Calculated properties

Formula; Space group; System; experiment; Theory; Remark; Result
α-cristobalite GeO2; P41212; (001) surface, 7.3 Å film; -; PBE; -; surface energy 1.4 J/m2
PtPdSi; I-4m2; Ag substituting for Pt, 1 in 8; -; PBEsol; -; "lattice constant a 4.042 Å; lattice constant c 5.617 Å; mean distance from the doped site to its 4 nearest neighbours 2.535 Å; change in volume per atom 0.898 %"
Al4Sb3P; P-43m; -; -; PBE+D3(BJ); -; mean electron mass 0.20 m_e
monoclinic Ga2RbCsS4; C2; -; -; HSE06@PBE; -; theoretical smallest direct gap 3.945 eV
cubic boron arsenide; F-43m; (110) surface, 10.1 Å film; -; PBE0@PBE; -; ionization energy 5.8 eV
δ′-niobium nitride; P6_3/mmc; point defect V_{N}^0, 36-atom cell, Nb-rich; -; PBEsol; -; defect formation energy 0.4 eV
NiO; P42/mmc; neutral O vacancy, 32-atom cell, O-rich; -; vdW-DF-cx; -; defect formation energy 3.6 eV
cubic Sn3SiGe4; P-43m; -; -; PBE; -; volume 28 Å³/atom
cubic CdZn3O4; P-43m; -; -; MACE-MPA-0 (machine-learned potential); -; bulk modulus 116 GPa
Co9S8; Fm-3m; Ga substituting for Co (6-fold site), 1 in 18; -; LDA; -; density of states within about 0.4 eV of the Fermi level 0.552 states/eV per atom
hexagonal GaSe (gallium selenide); P6_3/mmc; (11-20) surface, 3.8 Å film; -; PBE; -; density of states within about 0.4 eV of the Fermi level 0.421 states/eV per atom
CdHgTe2; R3m; Sb substituting for Te (next to 3 Cd and 1 Hg), 1 in 14; -; PBE; -; theoretical gap between filled and empty levels 0.000 eV
orthorhombic PtIrSi2; Pmn2_1; -; -; WC; -; theoretical band gap 0.0 eV
SnSSe; -; free-standing 2D crystal; -; PBE; doubtful; ionization energy 6.1 eV
tetragonal Ga2CrNb5; P-4m2; -; -; vdW-DF; -; net moment 0.2 μB/atom
α-zirconium nitride bromide; -; free-standing 2D crystal, 2 layers; -; LDA; -; electron affinity 4.7 eV
TiHfCN; R3m; -; -; r2SCAN; -; "lattice constant a 3.145 Å; lattice constant c 15.35 Å"
CeS; Fm-3m; -; formation enthalpy -468 kJ/mol (298 K, solution calorimetry); MACE-MPA-0 (machine-learned potential); -; energy of formation -2.0 eV/atom
ZrTi3N4; Cmmm; P substituting for N (next to 5 Ti and 1 Zr), 1 in 16; -; LDA; -; density of states within about 0.4 eV of the Fermi level 0.425 states/eV per atom
monoclinic AgLiPtH2; C2/c; -; -; PBEsol; -; "density 9.676 g/cm³; mean distance to the nearest neighbour 1.803 Å; lattice constant a 4.586 Å; lattice constant b 10.41 Å; lattice constant c 4.556 Å; β of the conventional cell 100.0 °"
Be3P2; Ia-3; Cu substituting for Be, 1 in 24; -; PET-OMAD-S (machine-learned potential); -; substitution energy 0.6 eV
monoclinic Nb3Ta3CN5; Pm; -; -; MACE-MPA-0 (machine-learned potential); -; "shear modulus (Hill average) 95.26 GPa; Young's modulus (Hill average) 259.7 GPa; highest zone-centre vibration of the computed cell 575.2 cm⁻¹; energy of mixing from TaNbN2 and TaNbC2 in the Pm structure -2.227 meV/atom; Poisson's ratio (Hill average) 0.363; longitudinal speed of sound in a polycrystal 6.399 km/s"
rhombohedral Al3BiO6; R3; point defect Sn_{Bi}, 1 in 4; -; PBE; -; substitution energy 0.0 eV
hexagonal WNbS4; P-6m2; point defect Br_{S} (next to 3 W), 1 in 16; -; PBE; doubtful: it includes the strain energy of another functional's geometry; substitution energy 1.3 eV